When Au substituting for Ti in TiS3 [P21/m] (1 in 8) is calculated with rVV10 (remark: doubtful: the moment doesn't fit the electron count, so bands are partly filled on this k-mesh), the net spin moment of the cell is 0.785 μB and the largest spin moment on one atom is 0.158 μB. We ran DFT-HSE06 on the (11-20) surface of InSbSe2 [R-3m] (10.4 Å film) and found that its work function is 4.15 eV. When the (010) surface of CaMgAuIn [Cmc21] (15.6 Å film) is calculated with DFT-r2SCAN, the surface energy is 0.76 J/m². When a (110) slab of Ta2WMn [P4/mmm, No. 123] (6.6 Å film) is calculated with WC, the density of states within about 0.2 eV of the Fermi level is 1.049 states/eV per atom, the spin polarisation near the Fermi level is -4.81 % and the largest spin moment on one atom is 1.353 μB. When Be4Sn4P4Bi3Sb [P1, No. 1] is calculated with DFT-PBEsol, the volume is 23.9 Å³ per atom. When Ir2Rh3 [P-1, No. 2] is calculated with DFT-r2SCAN, the density of states within about 0.4 eV of the Fermi level is 1.110 states/eV per atom. We ran DFT-HSE06 on neutral interstitial Ba (Ba(i)) in barium iron tantalate [P4/mmm, No. 123] (30-atom cell, from the pure elements) (remark: not the ground state; doubtful: it includes the strain energy of another functional's geometry) and found that its formation energy is 8.78 eV. We ran DFT-HSE06 on the (001) surface of Au5Ag6Zn [Immm] (18.1 Å film) and found that its calculated band gap is 0.00 eV. We ran SCAN on Y incorporated on the Sc sublattice (YSc) in Ba2Sc2O5 [P4/mmm, No. 123] (1 in 8) and found that its calculated widest gap near the Fermi level is 1.953 eV and its calculated gap between filled and empty levels is 1.953 eV. When a (010) slab of Pt6AuCu5 [Immm, No. 71] (10.9 Å film) is calculated with GAM, the density of states within about 0.2 eV of the Fermi level is 0.862 states/eV per atom. We ran DFT-r2SCAN on Y incorporated on the Sn sublattice (YSn) in calcium orthostannate [Pbam, No. 55] (1 in 4) and found that its substitution energy is -2.21 eV. When Se incorporated on the O sublattice (Se(O)) (site 6 of 8) in V3GaO8 [P1, No. 1] (1 in 24) is calculated with DFT-r2SCAN (remark: doubtful), the substitution energy is 4.82 eV. We ran DFT-HSE06 on a (100) slab of TbNi2P2 [I4/mmm, No. 139] (7.7 Å film) (remark: doubtful: it includes the strain energy of another functional's geometry) and found that its surface energy is 1.65 J/m². When a (10-11) slab of Nb6Cu7 [R-3m, No. 166] (12.6 Å film) is calculated with optB88-vdW (remark: doubtful: it includes the strain energy of another functional's geometry), the surface energy is 2.22 J/m². When F incorporated on the N sublattice (FN) (site 2 of 3) in Nb3CN2 [P-6m2, No. 187] (1 in 16) is calculated with DFT-r2SCAN, the density of states within about 0.4 eV of the Fermi level is 0.316 states/eV per atom. When titanium digermanide [Pnma, No. 62] is calculated with DFT (LDA), the calculated band gap is 0.00 eV. When TiGe2 (Fddd) is measured, the band gap is 0 eV (metallic, no gap). We ran DFT-r2SCAN on a neutral Sr-on-Zn antisite in SrIrZnO5 [C2/c] (32-atom cell) and found that its largest spin moment on one atom is 1.246 μB. When MgBeGe2P3Sb [P1, No. 1] is calculated with r2SCAN+rVV10, the formation energy is -0.21 eV per atom. We ran MACE-MPA-0 (machine-learned potential) on Nb incorporated on the Fe sublattice (NbFe) (next to 4 Al and 4 Fe) in D03-ordered triiron aluminide (1 in 24) and found that its substitution energy is 0.79 eV. We ran DFT-PBEsol on a neutral vacancy on the Ga sublattice (VGa) (site 4 of 4) in Ga2BP3 [P3m1, No. 156] (48-atom cell) (remark: doubtful: the moment doesn't fit the electron count, so bands are partly filled on this k-mesh) and found that its net spin moment of the cell is 0.778 μB and its largest spin moment on one atom is 0.222 μB. When a neutral Rh-on-Ir antisite defect (RhIr) in Mg4IrRhSn2 [P-6m2, No. 187] (32-atom cell) is calculated with DFT-HSE06, the density of states within about 0.4 eV of the Fermi level is 0.327 states/eV per atom. We ran PET-MAD-S 1.6 (machine-learned potential) on a free-standing 2D crystal of BiTeSe4 [P2/m, No. 10] (1 layer) (remark: doubtful: it includes the strain energy of another functional's geometry) and found that its formation energy is -0.06 eV per atom. We ran PET-MAD-S 1.6 (machine-learned potential) on a (110) slab of MgCu5 [C2/m, No. 12] (10.0 Å film) and found that its surface energy is 1.68 J/m². We ran TM on a (110) slab of ThNiPb [F-43m, No. 216] (9.3 Å film) (remark: doubtful: it includes the strain energy of another functional's geometry) and found that its surface energy is 1.54 J/m².